DFT results

Si(110) with a full layer of H, one on each top Si atom, etch step (*Si)(*SiH)2SiBr + Br(g) → (*SiH)2SiBr2 + *Si• (Br• breaking the Si-Si back bond), simulation cell with a 1.25 nm² cross-section parallel to the surface
functional: r2SCAN+rVV10
d_Si-Br (new bond, product): 2.25 Å